DFT results

We ran HSE06+D3(BJ) on Pt5S4Se3Te3 (P1, #1) and found that its density of states within about 0.4 eV of the Fermi energy is 0.156 states/eV per atom. When Ca2IrCuN (P4/mmm, #123) is calculated with hybrid DFT (HSE06), the density of states within about 0.4 eV of the Fermi energy is 0.310 states/eV per atom. When Nb3Zn (Pm-3n, #223) is calculated with r²SCAN+SOC, the density of states within about 0.4 eV of the Fermi energy is 1.191 states/eV per atom. When Sc2Zn3Si (Fmmm, #69) is calculated with rev-vdW-DF2, the density of states within about 0.4 eV of the Fermi energy is 0.560 states/eV per atom. We ran r²SCAN+SOC on a mercury-on-gallium substitution in Ti4GaC2S (P-6m2, #187) (1 out of 4) and found that its density of states within about 0.4 eV of the Fermi energy is 0.351 states/eV per atom. When neutral germanium on the gallium site in Ca5GaGe2 (I4/mcm, #140) (32 atoms/cell) is calculated with DFT-PBEsol (remark: doubtful: the average over energy may be far from the value at the Fermi level itself, and can even change the other way), the density of states within about 0.4 eV of the Fermi energy is 0.602 states/eV per atom. When a titanium-on-hafnium substitution in Hf2Zn (I4/mmm, #139) (1 out of 18) is calculated with AM05, the density of states within about 0.4 eV of the Fermi energy is 0.746 states/eV per atom. We ran DFT (LDA) on an indium-on-aluminum substitution in AuAl (Cmcm, #63) (1 out of 12) (remark: doubtful) and found that its density of states within about 0.4 eV of the Fermi energy is 0.264 states/eV per atom. When Au3Ag3Al2 (P-62m, #189) is calculated with r²SCAN-L, the density of states within about 0.4 eV of the Fermi energy is 0.217 states/eV per atom. When a nitrogen-on-oxygen substitution (next to 2 Ag) in Ba2AgO3 (Immm, #71) (1 out of 15) is calculated with DFT (r2SCAN), the density of states within about 0.4 eV of the Fermi energy is 0.150 states/eV per atom. When neutral ruthenium on the magnesium site in MgRuIrSn (F-43m, #216) (32 atoms/cell) is calculated with DFT (r2SCAN) (remark: doubtful: the average over energy may be far from the value at the Fermi level itself, and can even change the other way), the density of states within about 0.4 eV of the Fermi energy is 0.459 states/eV per atom. When a zinc-on-aluminum substitution (next to 2 Ag and 10 Al) in AgAl7 (Fm-3m, #225) (1 out of 28) is calculated with DFT (r2SCAN), the density of states within about 0.4 eV of the Fermi energy is 0.343 states/eV per atom. When delta′-dititanium nitride is calculated with LAK, the density of states within about 0.4 eV of the Fermi energy is 0.476 states/eV per atom. When Hf substituting for Sc in ScPdIn5 (P4/mmm) (1 in 4) is calculated with DFT (r2SCAN), the density of states within about 0.4 eV of the Fermi energy is 0.381 states/eV per atom. We ran DFT (LDA) on a neutral sulfur vacancy (site 2 of 4) in Bi5S7 (C2/m, #12) (36 atoms/cell) and found that its density of states within about 0.4 eV of the Fermi energy is 0.139 states/eV per atom. We ran DFT (r2SCAN) on a scandium-on-zirconium substitution (next to 2 N and 2 Ru) in Zr4RuN2 (Cmcm, #63) (1 out of 16) and found that its density of states within about 0.4 eV of the Fermi energy is 0.455 states/eV per atom. When Br substituting for S (site 2 of 3) in MgHf4S8 (C2/m) (1 in 16) is calculated with hybrid DFT (HSE06), the density of states within about 0.4 eV of the Fermi energy is 0.278 states/eV per atom. When a neutral H interstitial in Sn2Ge5C (Pm) (32-atom cell) is calculated with hybrid DFT (HSE06), the density of states within about 0.4 eV of the Fermi energy is 0.132 states/eV per atom. When Sr2Ni4GaGe (P21/m, #11) is calculated with DFT-PBEsol, the density of states within about 0.4 eV of the Fermi energy is 0.490 states/eV per atom. We ran DFT-PBEsol on an antimony-on-silicon substitution in La4SiAs2Se (P2/m, #10) (1 out of 4) (remark: doubtful: the average over energy may be far from the value at the Fermi level itself, and can even change the other way) and found that its density of states within about 0.4 eV of the Fermi energy is 0.285 states/eV per atom. We ran SG4 on a neutral Cu vacancy in CuNiIrS4 (Imma) (28-atom cell) and found that its density of states within about 0.4 eV of the Fermi energy is 0.516 states/eV per atom. When Ta17VN18 (R3m, #160) is calculated with DFT-PBEsol, the density of states within about 0.4 eV of the Fermi energy is 0.072 states/eV per atom. When CaIrGa3 (I4mm, #107) is calculated with optB88-vdW, the density of states within about 0.4 eV of the Fermi energy is 0.458 states/eV per atom. We ran DFT-PBEsol on a lead-on-indium substitution in Ag3In (P63/mmc, #194) (1 out of 6) and found that its density of states within about 0.4 eV of the Fermi energy is 0.308 states/eV per atom. We ran hybrid DFT (HSE06) on Sc2AsSe (P4/mmm, #123) and found that its density of states within about 0.4 eV of the Fermi energy is 0.301 states/eV per atom. We ran DFT-PBEsol on a rhodium-on-palladium substitution (site 2 of 2) in TiAl3-type Pd3In (I4/mmm, #139) (1 out of 24) and found that its density of states within about 0.4 eV of the Fermi energy is 0.684 states/eV per atom. We ran DFT (LDA) on a tantalum-on-zirconium substitution in Hf3Zr3VBi2 (P31m, #157) (1 out of 9) (remark: doubtful: the cells may differ in a second way, such as a distortion that only some of them made, so their differences needn't come from the stated change) and found that its density of states within about 0.4 eV of the Fermi energy is 0.825 states/eV per atom. We ran v2-sregTM on Co8PdPtNi4 (Pm, #6) and found that its density of states within about 0.4 eV of the Fermi energy is 1.080 states/eV per atom, its spin polarization around the Fermi energy is -70.71 % and its largest on-site spin moment is 1.870 Bohr magnetons. When neutral iron on the platinum site (next to 8 Fe and 4 Pt) in Fe5Pt3 (Cmmm, #65) (32 atoms/cell) is calculated with DFT-PBEsol, the density of states within about 0.4 eV of the Fermi energy is 1.060 states/eV per atom, the spin polarization around the Fermi energy is -34.92 %, the total spin magnetic moment of the cell is 60.62 Bohr magnetons and the largest on-site spin moment is 2.768 Bohr magnetons. When a niobium-on-titanium substitution in TiTaCr4 (F-43m, #216) (1 out of 4) is calculated with WC, the density of states within about 0.4 eV of the Fermi energy is 0.868 states/eV per atom. When a chlorine-on-selenium substitution in Y8SiSe3S4 (R-3m, #166) (1 out of 6) is calculated with DFT (r2SCAN), the density of states within about 0.4 eV of the Fermi energy is 0.367 states/eV per atom. When a neutral Mg vacancy in MgLa2YO (P4/mmm) (40-atom cell) is calculated with TM, the density of states within about 0.4 eV of the Fermi energy is 0.897 states/eV per atom.